DFT results

monoclinic ZnFeVO₄ in C2/m, No. 12 by r2SCAN+U => occupation n_3d per Zn atom 9.9, normalized first moment of the occupied Zn 3d projected density of states about the VBM -6.01 eV, occupation n_3d per Fe atom 5.7, normalized first moment of the occupied Fe 3d projected density of states about the VBM -6.97 eV, occupation n_3d per V atom 3.1, normalized first moment of the occupied V 3d projected density of states about the VBM -2.57 eV
monoclinic Pd₈Ga₂Te in C2/m, No. 12 by r2SCAN meta-GGA => bulk modulus K 134 GPa
Ba6RhPt2Ag in R3 by r2SCAN meta-GGA => Ba 5d projected DOS at the Fermi level (states/eV per Ba atom) 0.59, Rh 4d projected DOS at the Fermi level (states/eV per Rh atom) 0.15, Pt 5d projected DOS at the Fermi level (states/eV per Pt atom) 0.063, Ag 4d projected DOS at the Fermi level (states/eV per Ag atom) 0.016
orthorhombic TbMnSi in Pnma, No. 62 by r2SCAN meta-GGA => bulk modulus K 84 GPa
monoclinic EuPS₃ in P2₁/c, No. 14 by r2SCAN meta-GGA => rigidity modulus 18.6 GPa, Young's modulus (Y) 47.3 GPa, negative ratio of transverse to axial strain 0.27, calculated density 3.97 g/cm3, bulk modulus of elasticity 34.1 GPa, A^U 0.51
orthorhombic YAu₆In in Pmm2, No. 25 by r2SCAN meta-GGA => rigidity modulus 18.7 GPa, Young's modulus (Y) 53.2 GPa, negative ratio of transverse to axial strain 0.42, calculated density 15.1 g/cm3, bulk modulus of elasticity 117 GPa, A^U 0.78
hexagonal CaPd₂Au₃ in P6/mmm, No. 191 by r2SCAN meta-GGA => bulk modulus K 121 GPa
tetragonal La₂Y₂Si₂O in I4/mmm, No. 139 by r2SCAN meta-GGA => R(450 nm) 40 %, R(550 nm) 41 %, R(633 nm) 45 %, R(650 nm) 45 %
orthorhombic La₄RhGa₃ in Pmm2, No. 25 by r2SCAN meta-GGA => elastic stiffness C11 72.6 GPa, elastic stiffness C12 41.1 GPa, elastic stiffness C13 47.8 GPa, elastic stiffness C22 81.0 GPa, elastic stiffness C23 45.7 GPa, elastic stiffness C33 86.5 GPa
triclinic PtSi₃P₂ in P1, No. 1 by r2SCAN meta-GGA => elastic stiffness C45 -9.3 GPa, elastic stiffness C46 -23.7 GPa, elastic stiffness C56 6.7 GPa
SrPd2Bi3 in C2/m by r2SCAN+rVV10 => calculated band-gap energy 0.00 eV
cubic PaFe₄P₁₂ in Im3̄, No. 204 by r2SCAN meta-GGA => average Pa Bader charge 1.88 e, average Fe Bader charge 0.26 e, average P Bader charge -0.24 e
monoclinic KPO₃NH₃ in P2₁/c, No. 14 by r2SCAN meta-GGA => average K Bader charge 0.89 e, average P Bader charge 3.78 e, average O Bader charge -1.57 e, average N Bader charge -1.49 e, average H Bader charge 0.51 e
orthorhombic ScCuSi₂ in Cmcm, No. 63 by r2SCAN meta-GGA => R(450 nm) 53 %, R(550 nm) 58 %, R(633 nm) 54 %, R(650 nm) 54 %
monoclinic Au₆Zn₅Al in C2/m, No. 12 by r2SCAN meta-GGA => mean ε2 over 800–2500 nm (interband only, no Drude term) 20
orthorhombic Ba₂ReO₅ in Pnma, No. 62 by r2SCAN meta-GGA => average Ba Bader charge 1.61 e, average Re Bader charge 2.79 e, average O Bader charge -1.20 e